Simulation summary

## Zn2TiSnO6 (R3), on the lattice of Zn2TiGeO6
r2SCAN+rVV10 results
calculated E$_{g}$: 3.4 eV